DFT results

## [WO₂(C₂H₃O₂)(OH)(H₂O)₂](aq), octahedral, singlet, ligand bound by 1 carboxyl O; ligand, in any protonation state: acetate
B3LYP-D4/C-PCM with 12 explicit outer waters results
dav(W–O_carboxyl): 2.054 angstrom
mean distance from tungsten to its oxo oxygen atoms: 1.750 angstrom
average W–OH bond length: 1.884 angstrom
average tungsten–water bond length: 2.228 angstrom
no. of H-bonds donated to outer H₂O: 4
number of hydrogen bonds accepted from outer-sphere water molecules: 5